Calculated properties

hexagonal Ca6AuSb2(10-10) (P-62m), 7.1 Å thick film
functional: DFT-r2SCAN
calculated bandgap: 0.00 eV

monoclinic BiBO3 (P21/c)
functional: sX-LDA
calculated bandgap: 4.08 eV

orthorhombic CsNaPtAs2(100) (Cmcm), 13.6 Å thick film
functional: DFT-HSE06
calculated bandgap: 1.21 eV

orthorhombic Cs2Sb (Pnma)
functional: DFT-PBEsol
calculated bandgap: 0.33 eV

monoclinic Ba4TeI4(010) (C2/m), 4.9 Å thick film
functional: DFT-r2SCAN
calculated bandgap: 0.00 eV

V6Cr4MoIn (Immm)
functional: HSE12s
calculated bandgap: 0.00 eV

monoclinic Ge3As2Sb (C2/m)
functional: HSE06+D3
calculated bandgap: 0.62 eV

tetragonal TiNb4Mo5 (P4/mmm)
functional: HISS
calculated bandgap: 0.00 eV

SrZn2AlSi (I4mm)
functional: HSE12s
calculated bandgap: 0.00 eV

orthorhombic RbSc2F7 (Cmmm)
functional: DD-r2SCANH
calculated bandgap: 11.50 eV

Zr5Ru (C2/m)
functional: PBEsol+DMFT
calculated bandgap: 0.00 eV

monoclinic BaScCuTe3(110) (P21/m), 7.6 Å thick film
functional: DFT-PBEsol
calculated bandgap: 1.01 eV